Q: What does RPBE give for CSi11 in Cm (remark: doubtful: it includes the strain energy of another functional's geometry)?
A: The formation energy is 0.16 eV/atom.

Task: estimate the DFT-r2SCAN result for In5ScN6 in P31m.
Answer: formation energy -0.39 eV/atom

Task: estimate the DFT-PBEsol result for Sc2TiAlO6 in P4/mmm.
Answer: formation energy -2.89 eV/atom

Q: What does MACE-MPA-0 (machine-learned potential) give for SnCSi6 in P-42m?
A: The formation energy is 0.24 eV/atom.